DFT results

1. ordered Ba₀.₅Sr₀.₅Zn₂ (Imm2, no. 44): r²SCAN reflectance trough wavelength 720 nm, reflectance at the dip minimum 52 %
2. W₃Al₄ (I4/mmm, no. 139): r²SCAN reflectance trough wavelength 530 nm, reflectance at the dip minimum 38 %
3. BaPt₂Ga₂ (P4/nmm, no. 129): r²SCAN reflectance trough wavelength 420 nm, reflectance at the dip minimum 40 %
4. MgHfCoNi (F4̄3m, no. 216): r²SCAN reflectance trough wavelength 410 nm, reflectance at the dip minimum 41 %
5. Ta₇Mo (Cmmm, no. 65): r²SCAN reflectance trough wavelength 550 nm, reflectance at the dip minimum 44 %
6. AuSn₄Te₅ (I4/mmm, no. 139): r²SCAN+rVV10 reflectance trough wavelength 480 nm, reflectance at the dip minimum 67 %
7. BaMgAgSn₂ (I4̄m2, no. 119): r²SCAN reflectance trough wavelength 420 nm, reflectance at the dip minimum 43 %
8. Ti₄SnC₂Bi (P6̄m2, no. 187): r²SCAN reflectance trough wavelength 460 nm, reflectance at the dip minimum 43 %